## Rh4Zn3Al (I4/mmm)
HSE06 results
theoretical band gap: 0.00 eV

## ordered Ga1.5Al1.5P2Bi (Pmm2)
rSCAN results
theoretical band gap: 0.48 eV

## MgSr4Se5 (R-3m), in the Ca4MgSe5 lattice
HSE06 results
theoretical band gap: 2.62 eV

## LiSbTe2 (P4mm)
PBEsol results
atomic volume: 28.0 Å3/atom

## SnCaSeO6 (P312)
r2SCAN results
cell length a: 5.119 Å
unit-cell edge length c: 5.000 Å
crystal density: 4.885 g/cc
mean nearest-neighbour distance: 1.903 Å

## C2BrNO (P-1)
HSE06+D3 results
remark: without LO-TO splitting
top zone-centre optical mode: 2382 cm^-1

## PbMn4Nb (F-43m)
r2SCAN results
N(E) within ~0.2 eV of EF: 0.470 states/eV per atom
spin polarization near EF: -82.33 %
largest single-site spin moment (m_max): 3.805 Bohr magnetons

## RuIrW2 (P4/mmm)
PBEsol results
θD^el: 410.6 K

## BiLi2Rb (R3m), in the RbLi2Sb lattice
PBEsol results
mean nearest-neighbour distance: 2.910 Å
average of the 6 shortest interatomic distances from the Bi site: 2.799 Å

## SnPbSeS (Pmm2), under biaxial strain of +3% in the (100) plane
HSE06 results
theoretical minimum direct band gap: 0.195 eV

## ordered Ga1.5Al0.5NP (P3m1)
RPA@r2SCAN results
formation energy: -0.46 eV/atom

## AuLa2 (P-3m1)
r2SCAN results
remark: doubtful
average vF: 3.065 10⁵ m/s

## HfAsBi (P4/nmm)
r2SCAN results
N(E) within ~0.2 eV of EF: 0.200 states/eV per atom

## ZnAgNaS2 (P3m1)
PET-OMat-S (machine-learned potential) results
remark: doubtful: the cell is unstable against strain in DFT
shear modulus (VRH average): 9.64 GPa
Young's modulus (Voigt–Reuss–Hill average): 26.18 GPa
C11: 54.00 GPa
C12: 32.75 GPa
C13: 12.39 GPa
C33: 55.27 GPa

## ZnMgK2STe2 (Cm), in the K2ZnCdSTe2 lattice
r2SCAN results
mean nearest-neighbour distance: 2.691 Å
mean first-shell distance at the Mg site: 2.391 Å

## Cu2Sc3Mg (P4/mmm), in the MgSc3Ru2 lattice
r2SCAN results
theoretical band gap: 0.00 eV